{"compound": "α-Al2O3", "system": "N_O-N_O complex, charge -1, spin 1/2, about C1 symmetry, nucleus: Al with 5 O at 1.87 to 1.98 Å and 1 N at 1.99 Å, 4.58 Å from the atom with the most spin", "method": "DD-PBE0 on HSE06 geometries", "remark": "the isotropic part lacks core polarization", "a_iso(²⁷Al) [MHz]": 46.5, "axial part b of the aluminum-27 hyperfine interaction (A∥ = A_iso + 2b) [MHz]": 5.39}
{"compound": "2H-AlN", "system": "V_N-C_N complex, charge -1, spin 1/2, about Cs symmetry, nucleus: Al with 3 N at 1.90 to 1.95 Å, with the most spin, mean of 2 alike", "method": "PBEsol on HSE06 geometries", "remark": "the isotropic part lacks core polarization", "a_iso(²⁷Al) [MHz]": 164, "axial part b of the aluminum-27 hyperfine interaction (A∥ = A_iso + 2b) [MHz]": 13.9}